Simulation summary

Calculations on Si₃GeN₄O₂ (P1) with SevenNet-l3i5 (machine-learned potential) yield an E_form of -1.39 eV per atom. Calculations on SnSi₅C₆ (Pm) with PBE (remark: doubtful: it includes the strain energy of another functional's geometry) yield an E_form of -0.04 eV per atom. With r2SCAN, we obtain for Sc₂Ge₂Sb₂Te₃Se₅ (Pm) (remark: doubtful: it includes the strain energy of another functional's geometry) an E_form of -0.71 eV per atom. With PBEsol, we obtain for chalcopyrite CuBS₂ an E_form of -0.43 eV per atom. With rev-vdW-DF2, we obtain for a sheet of GeBi2Se2Te2 (R3m) (1 layer) an E_form of -0.16 eV per atom. With MACE-MPA-0 (machine-learned potential), we obtain for Cs₂RbTaO₈ (I4̄2m) an E_form of -1.61 eV per atom. Calculations on CsCuO (Cmcm) with PBEsol yield an E_form of -0.99 eV per atom. Calculations on MnW₃ (Fm3̄m) with SevenNet-0 (machine-learned potential) yield an E_form of 0.01 eV per atom.